First-principles data

Calculations on Nb2Cu2GeSi in P4mm with r2SCAN yield an imaginary part of the interband dielectric function at 0.5 eV of 55, an imaginary part of the interband dielectric function at 0.75 eV of 49, an imaginary part of the interband dielectric function at 1 eV of 40, an imaginary part of the interband dielectric function at 1.25 eV of 35, an imaginary part of the interband dielectric function at 1.5 eV of 25 and an imaginary part of the interband dielectric function at 2 eV of 22. With r2SCAN, we obtain for AgIn3La2Pd2Y in Amm2, orthorhombic an imaginary part of the interband dielectric function at 0.5 eV of 42, an imaginary part of the interband dielectric function at 0.75 eV of 25, an imaginary part of the interband dielectric function at 1 eV of 29, an imaginary part of the interband dielectric function at 1.25 eV of 37, an imaginary part of the interband dielectric function at 1.5 eV of 28 and an imaginary part of the interband dielectric function at 2 eV of 20. Calculations on I7PoY3 in P3m1, trigonal with r2SCAN+rVV10 yield an energy above hull (E_hull) of 15 meV/atom, a cohesive energy per atom of 3.90 eV/atom, a density of 5.02 g/cm^3 and a ΔEf with SOC of -1.534 eV/atom. With r2SCAN, we obtain for In2MnPd8 in C2/m, monoclinic a magnetization M of 0.0 μB/atom. With r2SCAN, we obtain for PSc4SeTe2 in P2/m, monoclinic a ρλ along the worst axis of 46.8 ×10⁻¹⁶ Ω m². Calculations on MnMo2S2Se4 in Cc, monoclinic with r2SCAN yield a mean combined spin moment of each Mn atom and the polarization it induces of 2.58 μB. With r2SCAN, we obtain for Al2CuNi3 in Cmmm, orthorhombic a ⟨q_Bader⟩(Ni) of -1.06 e, a ⟨q_Bader⟩(Cu) of -0.49 e and a ⟨q_Bader⟩(Al) of 1.84 e. With HSE06, we obtain for iron indium selenide in I-4, tetragonal a theoretical energy gap of 2.1 eV.